First-principles data

1. KIn2Br3 [Immm]: LDA calculated energy band gap 1.71 eV
2. trigonal CdMgSSe [P3m1], under 8 GPa: mBJ calculated energy band gap 2.91 eV